DFT results

Pb2CdS2Se in I4/mmm, Bi substituting for Pb, 1 in 10 by r²SCAN => D(E) averaged from about 0.4 eV below to about 0.4 eV above E$_F$ 0.170 states/eV per atom
Ta$_7$BiGa$_4$C$_4$ in P$\bar{6}$m2, middle pair by GGA-PBEsol => D(E) averaged from about 0.4 eV below to about 0.4 eV above E$_F$ 0.392 states/eV per atom
ZrNbAlC in P63mc by HSE => D(E) averaged from about 0.4 eV below to about 0.4 eV above E$_F$ 0.267 states/eV per atom
Ni5GaBi in P4/mmm, neutral Ni-on-Ga antisite, 28-atom cell by SOGGA => D(E) averaged from about 0.4 eV below to about 0.4 eV above E$_F$ 1.048 states/eV per atom, spin polarisation in the vicinity of the Fermi level -3.35 %, net μ$_{spin}$ per cell 0.579 μB, largest local magnetic moment (spin contribution) 0.175 μB
Ru2CoAl3 in P4/mmm, neutral Al vacancy (8-fold site), 24-atom cell by HSE => D(E) averaged from about 0.4 eV below to about 0.4 eV above E$_F$ 0.531 states/eV per atom
In$_7$N$_6$As in P1, neutral missing In atom ($\mathrm{v_{In}}$) (site 1 of 7), 28-atom cell by HSE => D(E) averaged from about 0.4 eV below to about 0.4 eV above E$_F$ 0.085 states/eV per atom
TaWS$_4$ in Pmmn, neutral antisite Ta on the W sublattice ($\mathrm{Ta_{W}}$), 24-atom cell by rev-vdW-DF2 => D(E) averaged from about 0.4 eV below to about 0.4 eV above E$_F$ 0.496 states/eV per atom
Mg$_3$Cu$_2$Zn$_2$P$_4$ in P$\bar{3}$m1, As-for-P substitution ($\mathrm{As_{P}}$) (3-fold site), 1 in 12 by HSE => D(E) averaged from about 0.4 eV below to about 0.4 eV above E$_F$ 0.018 states/eV per atom